First-principles data

formula	case	theory	remark	C_Q(¹⁷O) [MHz]
melt-quenched amorphous InGaZnO<sub>4</sub> (quench rate 270 K/ps)	O atom (bonded to 1 In, 1 Ga and 2 Zn; 2.98 Å from the defect) at an O vacancy holding two H (charge +2; as one H on metal and a hydroxyl; the missing O was bonded to 2 Ga and 1 Zn; nearest metals Ga at 1.8 Å, Zn at 1.9 Å, Ga at 2.4 Å, In at 2.8 Å and Zn at 3.6 Å)	HSE06 on r2SCAN geometries	such values missed their lab check; a learned potential made the glass; includes a lasting rearrangement of the glass	-3.54